Computed values

| formula | symmetry | theory | remark | result |
|---|---|---|---|---|
| CaSrBa2Sb2O | Immm | HSE06 + SOC | - | intrinsic carrier density at 600 K 1e+16 cm⁻³; intrinsic carrier density at 900 K 2.4e+17 cm⁻³ |
| InZnGeAs3 | Cm | HSE06 + SOC | - | intrinsic carrier density at 300 K 6.4e+15 cm⁻³; intrinsic carrier density at 600 K 3.8e+17 cm⁻³; intrinsic carrier density at 900 K 2.8e+18 cm⁻³ |
| AuTe2Cl | Cmcm | HSE06 + SOC | - | intrinsic carrier density at 300 K 5.7e+19 cm⁻³; intrinsic carrier density at 600 K 8e+19 cm⁻³; intrinsic carrier density at 900 K 1.1e+20 cm⁻³ |
| Hg5SeS4 | P3m1 | r2SCAN + SOC | The undoped crystal's own electrons and holes change the coefficient by 10 μV/K or more up to 10¹⁹ per cm³ at 300 K, up to 10²⁰ at 600 K and up to 10²⁰ at 900 K, and the second set's often at heavier doping and lower temperature too. Those values, of which some even have their sign reversed, hang on the overlap, and on giving electrons and holes the same relaxation time. r2SCAN can close a real gap. HSE06 gives these bands a gap of 0.06 eV | intrinsic carrier density at 300 K 3.9e+18 cm⁻³; intrinsic carrier density at 600 K 1.1e+19 cm⁻³; intrinsic carrier density at 900 K 2.1e+19 cm⁻³ |
| As2SeS2 | P21/c | HSE06 + SOC | - | intrinsic carrier density at 900 K 1.8e+15 cm⁻³ |
| GaMgSm | P-62m | HSE06 | - | intrinsic carrier density at 300 K 1.7e+20 cm⁻³; intrinsic carrier density at 600 K 2.1e+20 cm⁻³; intrinsic carrier density at 900 K 2.9e+20 cm⁻³ |
| Ga2GeS | I-42d | HSE06 + SOC | - | intrinsic carrier density at 900 K 2.6e+15 cm⁻³ |
| 2H-NbLiS2 | P63/mmc | r2SCAN + SOC | The undoped crystal's own electrons and holes change the coefficient by 10 μV/K or more up to 10¹⁸ per cm³ at 900 K, and the second set's often at heavier doping and lower temperature too. Those values hang on the gap, and on giving electrons and holes the same relaxation time. r2SCAN usually makes a gap too narrow. HSE06 gives these bands a gap of 1.13 eV | intrinsic carrier density at 600 K 3.1e+16 cm⁻³; intrinsic carrier density at 900 K 8.7e+17 cm⁻³ |
| CdHgSe2 | P3m1 | r2SCAN + SOC | The undoped crystal's own electrons and holes change the coefficient by 10 μV/K or more up to 10¹⁹ per cm³ at 300 K, up to 10¹⁹ at 600 K and up to 10²⁰ at 900 K, and the second set's often at heavier doping and lower temperature too. Those values, of which some even have their sign reversed, hang on the gap, and on giving electrons and holes the same relaxation time. r2SCAN usually makes a gap too narrow. HSE06 gives these bands a gap of 0.47 eV | intrinsic carrier density at 300 K 2.9e+17 cm⁻³; intrinsic carrier density at 600 K 2e+18 cm⁻³; intrinsic carrier density at 900 K 5.7e+18 cm⁻³ |
| AlCdCuTe3 | Cm | r2SCAN + SOC | The undoped crystal's own electrons and holes change the coefficient by 10 μV/K or more up to 10¹⁸ per cm³ at 900 K, and the second set's often at heavier doping and lower temperature too. Those values hang on the gap, and on giving electrons and holes the same relaxation time. r2SCAN usually makes a gap too narrow. HSE06 gives these bands a gap of 1.36 eV | intrinsic carrier density at 600 K 2.1e+15 cm⁻³; intrinsic carrier density at 900 K 1.1e+17 cm⁻³ |
| SnMgYb | P-62m | r2SCAN + SOC | The undoped crystal's own electrons and holes change the coefficient by 10 μV/K or more up to 10²¹ per cm³ at 300 K, up to 10²¹ at 600 K and up to 10²¹ at 900 K, and the second set's often at heavier doping and lower temperature too. Those values, of which some even have their sign reversed, hang on the overlap, and on giving electrons and holes the same relaxation time. r2SCAN can close a real gap; The holes are so heavy that they may hop rather than move in bands, which the calculation assumes | intrinsic carrier density at 300 K 3.3e+20 cm⁻³; intrinsic carrier density at 600 K 1.2e+21 cm⁻³; intrinsic carrier density at 900 K 2.4e+21 cm⁻³ |
| zinc-blende indium antimonide | - | r2SCAN + SOC | The undoped crystal's own electrons and holes change the coefficient by 10 μV/K or more up to 10¹⁹ per cm³ at 300 K, up to 10¹⁹ at 600 K and up to 10¹⁹ at 900 K, and the second set's often at heavier doping and lower temperature too. Those values, of which some even have their sign reversed, hang on the gap, and on giving electrons and holes the same relaxation time. r2SCAN can close a real gap. HSE06 gives these bands a gap of 0.12 eV | intrinsic carrier density at 300 K 3.4e+17 cm⁻³; intrinsic carrier density at 600 K 1.4e+18 cm⁻³; intrinsic carrier density at 900 K 3.9e+18 cm⁻³ |
| chalcopyrite InGaP2 | I-42d | r2SCAN + SOC | - | intrinsic carrier density at 900 K 1.6e+15 cm⁻³ |
| Cu3KSe2 | C2/m | r2SCAN + SOC | The undoped crystal's own electrons and holes change the coefficient by 10 μV/K or more up to 10¹⁹ per cm³ at 600 K and up to 10²⁰ at 900 K, and the second set's often at heavier doping and lower temperature too. Those values, of which some even have their sign reversed, hang on the gap, and on giving electrons and holes the same relaxation time. r2SCAN usually makes a gap too narrow. HSE06 gives these bands a gap of 1.02 eV | intrinsic carrier density at 300 K 1e+16 cm⁻³; intrinsic carrier density at 600 K 1.2e+18 cm⁻³; intrinsic carrier density at 900 K 7.6e+18 cm⁻³ |
| CdCu2SiSe4 | I-42m | HSE06 + SOC | - | intrinsic carrier density at 900 K 3.7e+15 cm⁻³ |
| Tl2PdSe2 | Pbam | HSE06 + SOC | - | intrinsic carrier density at 300 K 1.5e+18 cm⁻³; intrinsic carrier density at 600 K 1.7e+19 cm⁻³; intrinsic carrier density at 900 K 5.4e+19 cm⁻³ |